lonsdaleite (C) (P63/mmc)
functional: mBEEF
relative total energy (C2/m phase taken as zero): -190.2 meV/atom

Sc2O3 (#160)
functional: DFT-PBEsol
relative total energy (C2/m phase taken as zero): 63.93 meV/atom

BaBiO3 (Fm-3m)
functional: rSCAN
remark: doubtful: it includes the strain energy of another functional's geometry
relative total energy (C2/m phase taken as zero): 25.05 meV/atom

AlMo (#166)
functional: PET-OMat-S (machine-learned potential)
relative total energy (C2/m phase taken as zero): 141.6 meV/atom